First-principles data

As$_{2}$AlB$_{3}$N$_{6}$ (space group P3m1, No. 156), at 4 GPa
functional: DFT (LDA)
DOS within ~0.4 eV of E$_{F}$: 0.194 states/eV per atom

Ta$_{2}$Re$_{2}$SeTe$_{7}$ (space group P3m1, No. 156)
functional: r²SCAN+rVV10
DOS within ~0.4 eV of E$_{F}$: 0.653 states/eV per atom

magnesium nickel iron oxide MgNiFe4O8 (space group R3m), -2.4% (0001) biaxial strain
functional: DFT-PBEsol
remark: not the ground state; doubtful: the cells may be in different spin or electronic states, so their differences needn't come from the stated change
DOS within ~0.4 eV of E$_{F}$: 0.749 states/eV per atom
spin polarisation in the vicinity of the Fermi level: -57.06 %
max. atomic spin moment m$_{s}$: 3.413 μ_B
strain energy per atom: 36.41 meV atom⁻¹
mean biaxial stress (tension positive): -6.679 GPa

NbMoS$_{4}$ (space group P-3m1, No. 164)
functional: r²SCAN+rVV10
remark: doubtful: the average over energy may be far from the value at the Fermi level itself, and can even change the other way
DOS within ~0.4 eV of E$_{F}$: 0.339 states/eV per atom